Simulation summary

CHCC(O)CHCHCC/Rh(100) by rev-vdW-DF2 => d_min(C–Rh), adsorbate C to surface Rh 1.97 Å, maximum C-C bond length within the adsorbate 1.52 Å, adsorbate C–O bond length 1.23 Å